1. ruthenium substituted on the Al sublattice at the symmetric (101)[010] tilt grain boundary in θ-CuAl2, 1.08 solute atoms per nm²: DFT-r2SCAN (remark: not checked against measurements; a lower structure of the clean boundary exists) segregation energy from the same sort of site in bulk CuAl2 (negative if bound) at the most stable site -0.53 eV